Calculated properties

formula  space group  case  method  remark  result
CsCl-type cobalt monosilicide  #221  -  r²SCAN  doubtful: the average over energy may be far from the value at the Fermi level itself, and can even change the other way  near-Fermi-level density of states (DOS, window half-width ≈ 0.2 eV) 0.518 states/eV per atom
YbNiAs  P-62m  at 6 GPa  GGA-PBEsol  -  near-Fermi-level density of states (DOS, window half-width ≈ 0.2 eV) 0.515 states/eV per atom
tetragonal Hf2FeIr2NiAl2  #115  -  r²SCAN  -  near-Fermi-level density of states (DOS, window half-width ≈ 0.2 eV) 0.422 states/eV per atom; spin polarization around the Fermi energy 36.08 %
HfTa2CrC3  R3m  on the lattice of HfTa2NbC3  r²SCAN  -  near-Fermi-level density of states (DOS, window half-width ≈ 0.2 eV) 0.260 states/eV per atom; spin polarization around the Fermi energy 29.44 %; maximum atom-resolved spin moment 2.727 μB
hexagonal dihafnium sulfide  #194  +1.5% shear strain between [0001] and [11-20]  WC  -  near-Fermi-level density of states (DOS, window half-width ≈ 0.2 eV) 0.473 states/eV per atom
monoclinic Fe2Cu4SeS3  #8  -  HSE  doubtful: the run may have ended in a false, metastable or unconverged electronic or spin state  near-Fermi-level density of states (DOS, window half-width ≈ 0.2 eV) 0.231 states/eV per atom
AuCu2S2  I4/mmm  on the lattice of AuAg2S2  rev-vdW-DF2  -  near-Fermi-level density of states (DOS, window half-width ≈ 0.2 eV) 0.286 states/eV per atom
monoclinic Rh3ReAs4  #6  -2% biaxial strain in the (001) plane  vdW-DF-C09  -  near-Fermi-level density of states (DOS, window half-width ≈ 0.2 eV) 0.488 states/eV per atom
tetragonal EuMgBi2  #139  -  r²SCAN  doubtful: the average over energy may be far from the value at the Fermi level itself, and can even change the other way  near-Fermi-level density of states (DOS, window half-width ≈ 0.2 eV) 1.863 states/eV per atom; spin polarization around the Fermi energy 95.10 %
orthorhombic In3Ba2SrAsSb2  #38  on the lattice of Na3Ba2SrAsSb2  r²SCAN  -  near-Fermi-level density of states (DOS, window half-width ≈ 0.2 eV) 0.398 states/eV per atom
tetragonal Au3Cd  #139  -  r²SCAN  -  near-Fermi-level density of states (DOS, window half-width ≈ 0.2 eV) 0.275 states/eV per atom; average band velocity magnitude at E_F 13.91 10⁵ m/s
tetragonal Al3Mo2Cu  #123  on the lattice of Ti3Mo2Cu  rev-vdW-DF2  -  near-Fermi-level density of states (DOS, window half-width ≈ 0.2 eV) 0.872 states/eV per atom